RbNb4O5F (P4/mmm) by r²SCAN → atomic volume 13.4 A^3/atom
ZnSnO3 (zinc metastannate) (C2/m), +1.5% uniaxial strain along [001] by MACE-MPA-0 (machine-learned potential) → atomic volume 12.8 A^3/atom